## *CCCH$_{2}$O + *O → *CCCHO + *OH on Cu(111)
harmonic transition-state theory on RPBE//rev-vdW-DF2 results
200 °C forward rate constant per site at unit coverages, log10(k/s⁻¹): 5.5
300 °C forward rate constant per site at unit coverages, log10(k/s⁻¹): 6.8
400 °C forward rate constant per site at unit coverages, log10(k/s⁻¹): 7.7
log10(k$_{rev}$/s⁻¹) at 300 °C, per site at unit coverages: 0.9

## wurtzite GaN in P6$_{3}$mc, pair made of a Sc dopant on a Ga site and an interstitial H atom, charge +1, Cs symmetry, local vibrational mode: the 4th highest of 5, mostly of atoms other than the defect's H, in a phonon gap
r2SCAN meta-GGA results
normalized kinetic energy distribution (KED) weight in the mode for a neighboring N atom 1.02 Å away from the defect's H: 0.62
kinetic energy distribution (KED) fraction for one scandium atom in the vicinity of the defect: 0.15
fraction of the mode's kinetic energy localized on the defect's H atom: 0.04
kinetic energy distribution (KED) fraction for one nitrogen atom in the vicinity of the defect: 0.04

## amorphous mixed oxide of indium, gallium and zinc in the atomic proportions 4:2:3, O atom (bonded to 1 In, 1 Ga and 1 Zn; 3.91 Å from the defect) at an O vacancy holding one H (charge +1; as H on metal; the missing O was bonded to 2 In and 2 Ga; nearest metals Ga at 1.8 Å, Ga at 2.1 Å, In at 2.5 Å, In at 2.5 Å and Zn at 3.2 Å)
r2SCAN meta-GGA results
remark: not checked against measurements; a learned potential made the glass; without the cell's charged background, about 0.2 eV higher per unit of positive charge; with the core hole its sign may differ
initial-state oxygen 1s core-electron binding energy minus its mean value in the film without defects: -0.12 eV
initial-state ΔBE(O 1s) vs. the same atom without the defect: 0.01 eV

## CHCCCHO adsorbed on Mo(110)
RPBE//rev-vdW-DF2 results
remark: the same calculation in rev-vdW-DF2 missed its lab check
formation energy (gas-phase references: CH$_{4}$, H$_{2}$O, H$_{2}$): 4.62 eV

## saturated AlN(10$\bar{1}$0) with one Al–NH$_{2}$ bond per topmost Al and one N–H bond per topmost N, band of the symmetric N-H stretch of weakly hydrogen-bonded NH2 bonded to Al (6 modes per cell) at the reacting site before the step N-H* + MoO2Cl2 → N-MoO2Cl* + HCl, 0.9 nm² per periodic cell
r2SCAN+rVV10 results
remark: not checked against measurements
infrared intensity per cell for polarization perpendicular to the surface: 1.3 km/mol

## atomic Cl adlayer on Al/Co-terminated CoAl(110), slab cell with a surface area of 0.91 nm²
rev-vdW-DF2 results
remark: not checked against measurements; the surface itself rearranges
adlayer formation energy per adsorbate at 11.0/nm², with gas-phase Cl$_{2}$ as the reference state: -1.76 eV

## Ru(0001) fully covered with fcc-site H, C atom (in C9H24NO3Si, which has no bond to the surface; bonded to 2 H, O and C; 3.9 Å above the adsorbate-free surface's top heavy atom) of reacted (3-aminopropyl)triethoxysilane (turned into C9H24NO3Si (with H from the slab, with no bond to the surface)), θ = 0.63 nm⁻²
r2SCAN+rVV10 results
remark: other products may be lower
C–H bond length: 1.10 angstrom
C–O bond length: 1.44 angstrom
C–C bond length: 1.51 angstrom

## dissociation of star-shaped C4* into CCC* and C* on Si-terminated TaSi$_{2}$(10$\bar{1}$2), star-C4: three bare carbon atoms around a fourth
harmonic transition-state theory on optB88-vdW//rev-vdW-DF2 results
remark: the same calculation in rev-vdW-DF2 missed its lab check on barriers; the surface itself rearranges
200 °C forward rate constant, log10(k/s⁻¹): 5.0
300 °C forward rate constant, log10(k/s⁻¹): 6.5
400 °C forward rate constant, log10(k/s⁻¹): 7.5